DFT results

[HSE06-D3(BJ)//r2SCAN+rVV10] a-HfO2 with 6.7 F/nm², reaction Hf* + 4 F* + 2 Si(CH3)3(OCH3)(g) → Hf vacancy + HfF2(OCH3)2(g) + 2 SiF(CH3)3(g) at a top Hf atom (originally bonded to 5 F and 1 O), lateral cell area of 1.19 nm² (remark: r2SCAN+rVV10 missed its lab check on which materials etch; one patch of a glass that a learned potential made; the surface is metastable, as it has a lower form): overall reaction energy per removed atom = 3.68 eV
[ωB97M-V//r2SCAN+rVV10] anatase TiO2(101) after fluorination to 10.3 F nm⁻², reaction Ti* + 4 F* + SiCl4(g) → Ti vacancy + TiF3Cl(g) + SiFCl3(g) at a top Ti atom (originally bonded to 4 O and 2 F), lateral cell area of 1.16 nm² (remark: r2SCAN+rVV10 missed its lab check on which materials etch): overall reaction energy per removed atom = 3.30 eV
[ωB97M-V//r2SCAN+rVV10] (111)-oriented β-PbF2 surface, reaction Pb* + 2 F* + Al(CH3)3(g) → Pb vacancy + PbF(CH3)(g) + AlF(CH3)2(g) at a top Pb atom (originally bonded to 7 F), lateral cell area of 1.35 nm² (remark: r2SCAN+rVV10 missed its lab check on which materials etch; the vacancy's form may be peculiar to r2SCAN+rVV10): overall reaction energy per removed atom = 2.28 eV
[ωB97M-V//r2SCAN+rVV10] bulk crystalline YF3 in Pnma, etch reaction YF3(s) + 2 CH4(g) → YF(CH3)2(g) + 2 HF(g) (remark: only r2SCAN+rVV10 has a lab check's verdict): overall reaction energy per removed atom = 10.24 eV
[rev-vdW-DF2//r2SCAN+rVV10] (10-14) surface of MgCl2, reaction Mg* + 2 Cl* + 2 Hhfac(g) → Mg vacancy + Mg(hfac)2(g) + 2 HCl(g) at a top Mg atom (originally bonded to 5 Cl), lateral cell area of 1.56 nm² (remark: r2SCAN+rVV10 missed its lab check on which materials etch): overall reaction energy per removed atom = 1.70 eV
[rev-vdW-DF2//r2SCAN+rVV10] bulk Al2O3 in R-3c, etch reaction 1/2 Al2O3(s) + 3 Hdmae(g) → Al(dmae)3(g) + 1.5 H2O(g) (dmae = 2-dimethylaminoethoxide) (remark: only r2SCAN+rVV10 has a lab check's verdict): overall reaction energy per removed atom = 0.57 eV
[HSE06-D3(BJ)//r2SCAN+rVV10] bulk InF3 in R-3c, etch reaction InF3(s) + 3 Hhfac(g) → In(hfac)3(g) + 3 HF(g) (remark: only r2SCAN+rVV10 has a lab check's verdict): overall reaction energy per removed atom = 1.42 eV
[r2SCAN+rVV10] Ru(0001) with an adatom, reaction Ru* + 2 CO(g) → Ru(CO)2(g) at the added Ru atom (originally bonded to 3 Ru), 1.57 nm² cell (remark: not checked against measurements): overall reaction energy per removed atom = 0.49 eV